Calculated properties

CuZnAlSb2 in No. 47
functional: LDA
remark: doubtful: it includes the strain energy of another functional's geometry
formation enthalpy: 0.31 eV/atom